Calculated properties

Task: estimate the LAK on r2SCAN geometries result for an O atom (bonded to 1 In, 1 Ga and 2 Zn at 1.94 to 2.21 Å) in amorphous InGaZnO4 (defect-free, quenched sample 6) (remark: such values missed their lab check; a learned potential made the glass).
Answer: NQCC C_Q for ¹⁷O -3.26 MHz